Calculated properties

At the DFT-r2SCAN level, a neutral Se vacancy in Cu3TaSe3S [R3m] (Se-rich) shows a unrelaxed formation energy of 4.25 eV and a change of net moment of 0.0 μB. According to r2SCAN with HSE06 band edges, Ga vacancy in MgGa2SiN4 [I-42m] has a transition level above valence band (-2/-3) of 2.92 eV and a transition level below conduction band (-2/-3) of 1.27 eV. According to DFT-r2SCAN, the (201) face of Hf$_{2}$NbSi$_{2}$ [P4/mbm] (top layer Si, then Hf) has an outer atoms move out from slab middle (Si) of 0.04 Å. According to r2SCAN with HSE06 band edges, As on Zn's site in SrZn2As2 [P-3m1] (remark: further charges may be stable) has a zero phonon line (hole capture at charge -1) of 0.60 eV, a relaxation energy (hole capture at charge -1) of 0.40 eV, a mean phonon energy (hole capture at charge -1) of 11 meV, a lower bound on the Huang Rhys factor (hole capture at charge -1) of 35.3 and a classical barrier to nonradiative capture (hole capture at charge -1) of 0.03 eV. According to DFT-HSE06, a random mixed crystal of CuAl(Te$_{1-x}$S$_{x}$)$_{2}$ (x = 0.104) [I-42d] has a gaps to the conduction edge at other points (near k = (0.06, 0, 1)) of 2.27 eV and a gaps to the conduction edge at other points (zone-boundary point k = (0.5, 0.5, 0)) of 2.39 eV. At the DFT-r2SCAN level, the (011) surface of La3Y2Mg3 [Immm] (ending in half a plane of Mg over La and Y) shows an outer atoms move out from slab middle (Mg) of -0.17 Å. According to DFT-r2SCAN, the (100) face of OSc$_{3}$Zr [Cm] (top layer O, then Zr) has a work function of 3.71 eV. At the DFT-r2SCAN level, BeHgSe$_{2}$ [I-42d] shows a nearest neighbours (Be–Se) of 2.25 Å and a nearest neighbours (Hg–Se) of 2.67 Å. At the DFT-r2SCAN level, the (10-11) face of CBTS [P3$_{1}$21] (top layer a half-occupied layer of Ba, then S) shows a surface energy of 0.58 J/m2. According to DFT-HSE06, the Mg$_{\mathrm{Y}}$ defect in LaTe$_{3}$Y [Cmcm] has a transition level above valence band (0/-1) of 0.02 eV and a transition level below conduction band (0/-1) of 0.55 eV. At the r2SCAN+rVV10 level, the (010) face of PtTaTe$_{5}$ [Cmcm] (top layer Te, then 2 Te) shows a surface energy of 0.18 J/m2. According to r2SCAN+rVV10, the (110) face of CdHgTe$_{2}$ [Pmn2$_{1}$] (top layer CdHgTe2, then CdHgTe2) has a surface energy of 0.27 J/m2. At the DFT-r2SCAN level, the (211) face of La$_{6}$Ni$_{6}$P$_{17}$ [I-43m] (top layer La, then 2 La) shows a work function of 3.08 eV. According to r2SCAN+rVV10 with HSE06 band edges, the F$_{\mathrm{Te}}$ defect in BeCd$_{3}$Te$_{4}$ [I-42m] (optimal growth conditions for forming the defect) has a formation energy with Fermi level at valence band top (charge +1) of 1.29 eV, a formation energy with Fermi level at valence band top (charge 0) of 2.70 eV, a formation energy with Fermi level at valence band top (charge -1) of 3.24 eV, a formation energy with Fermi level at valence band top (charge -2) of 5.54 eV and a formation energy with Fermi level at valence band top (charge -3) of 8.13 eV. At the r2SCAN with HSE06 band edges level, the Sb$_{\mathrm{Sn}}$ defect in Cu$_{6}$S$_{8}$Se$_{4}$Sn$_{3}$Zn$_{3}$ [Cm] (Wyck. 2a, frac. coords. 0.0 0 0.51) shows a transition level above valence band (+1/0) of 0.53 eV and a transition level below conduction band (+1/0) of 0.40 eV. According to DFT-r2SCAN, the V$_{\mathrm{Y}}^{×}$ defect in AlNY$_{3}$ [Pm-3m] (Y-rich regime) has a defect formation energy of 1.86 eV. According to DFT-r2SCAN, the (001) face of B$_{2}$CaO$_{8}$Si$_{2}$ [P-1] (top layer O, then 2 O) has a surface energy of 1.20 J/m2. At the r2SCAN+rVV10 level, the (001) face of alpha-germanium selenide (top layer Ge, then Se) shows a surface energy of 0.35 J/m2. According to DFT-HSE06, the (101) face of AgGaMg$_{2}$Se$_{4}$ [I-42m] (top layer a half-occupied layer of Ag, then Se, from the bulk band edges) has an electron affinity of 3.80 eV. At the r2SCAN with HSE06 band edges level, the Gd$_{\mathrm{Ac}}$ defect in AcO$_{6}$TmW [P312] (remark: further charges may be stable) shows a zero phonon line (electron capture at charge +1) of 3.68 eV, a relaxation energy (electron capture at charge +1) of 1.49 eV, a mean phonon energy (electron capture at charge +1) of 40 meV, a lower bound on the Huang Rhys factor (electron capture at charge +1) of 36.8, a classical barrier to nonradiative capture (electron capture at charge +1) of 0.80 eV and an emission peak if radiative (electron capture at charge +1) of 2.19 eV. According to DFT-r2SCAN, the (20-1) face of palladium pyrophosphate [C2/c] (top layer O, then O, a half-occupied layer of Pd, P and O, from the bulk band edges) has an electron affinity of 5.92 eV. At the DFT-r2SCAN level, V$_{\mathrm{Si}}$-F$_{\mathrm{O}}$ in sinoite (disilicon dinitride oxide) shows a transition level above valence band (-1/-2) of 2.19 eV. According to r2SCAN+rVV10, the V$_{\mathrm{Bi}}^{×}$ defect in Bi$_{2}$O$_{2}$Sr$_{2}$Te$_{3}$ [C2/m] (Bi-rich regime) has a defect formation energy of 3.20 eV. At the DFT-HSE06 level, interstitial Ag diffusion in boron nitride (zinc-blende, net charge 0, unpaired electrons: 1) (remark: this method missed its lab check) shows a migration barrier (in all three dimensions) of 2.79 eV. According to DFT-r2SCAN, the (110) face of LaMgZn$_{2}$ [Fm-3m] (top layer LaMgZn$_{2}$, then LaMgZn$_{2}$) has a tensile surface stress averaged over directions of 1.1 N/m. At the r2SCAN+rVV10 with HSE06 band edges level, the N$_{\mathrm{Se}}$ defect in AsIn$_{3}$Se$_{6}$ [P-1] (most favourable growth environment for this defect, position 2i, (x, y, z) = (0.29, 0.34, 0.86)) (remark: further charges may be stable) shows a formation energy with Fermi level in mid gap of 2.82 eV. According to DFT-r2SCAN, the (110) surface of Cu3Sn [Pm-3m] (ending in half a plane of Cu over CuSn) has a tensile surface stress averaged over directions of 1.6 N/m. At the DFT-r2SCAN level, a random mixed crystal of Zr$_{x}$Mn$_{1-x}$O$_{2}$ (x = 0.938) [P2$_{1}$/c] shows a mean nearest neighbour distances (Zr–O) of 2.16 Å and a mean nearest neighbour distances (Mn–O) of 2.10 Å. According to DFT-r2SCAN, the (01-12) surface of Mo6Co7 [R-3m] (ending in Mo2Co2 over Co) has a work function of 4.54 eV. At the DFT-HSE06 level, the (100) face of GaK$_{3}$Te$_{3}$ [P2$_{1}$/c] (top layer KTe, then K, from the bulk band edges) shows an electron affinity of 2.11 eV. At the DFT-r2SCAN level, Pd$_{3}$Te$_{4}$ [C2/m] shows a nearest neighbours (Pd–Te) of 2.71 Å. At the DD-RSH-CAM level, the H$_{\mathrm{i}}$ defect in hexagonal barium aluminate [P6$_{3}$] shows a transition level above valence band (+1/-1) of 5.52 eV and a transition level below conduction band (+1/-1) of 2.52 eV.